Calculated properties

Crystal; Space group; System; Functional; Result
ZnSb2; No. 98; -; optB88-vdW; mean density of states in a window of roughly ±0.2 eV centred on E_F 0.139 states/eV per atom
Ta3Zr5; No. 123; on the lattice of Ta3Nb5; r²SCAN; mean density of states in a window of roughly ±0.2 eV centred on E_F 1.470 states/eV per atom
Zr4PtCu; No. 65; -; AM05; mean density of states in a window of roughly ±0.2 eV centred on E_F 0.750 states/eV per atom
BaRh2P2; No. 139; -; HSE; mean density of states in a window of roughly ±0.2 eV centred on E_F 0.439 states/eV per atom
CaTiB4; No. 191; -; r2SCAN-L; mean density of states in a window of roughly ±0.2 eV centred on E_F 0.321 states/eV per atom
2H-NbS2; -; +3% uniaxial strain along [11-20]; HSE06+D3(BJ); "mean density of states in a window of roughly ±0.2 eV centred on E_F 0.709 states/eV per atom; strain energy 8.862 meV per atom; tension-positive uniaxial stress 4.834 GPa"
AgLa2Y; P4/mmm; -; r²SCAN; "mean density of states in a window of roughly ±0.2 eV centred on E_F 1.172 states/eV per atom; Voigt–Reuss–Hill shear modulus 13.58 GPa; Young's modulus (Voigt–Reuss–Hill average) 36.24 GPa; elastic tensor component C11 73.52 GPa; elastic tensor component C12 13.30 GPa; elastic tensor component C13 25.78 GPa"
InGa3N3As; No. 156; -; r2SCAN+D3(BJ); mean density of states in a window of roughly ±0.2 eV centred on E_F 0.068 states/eV per atom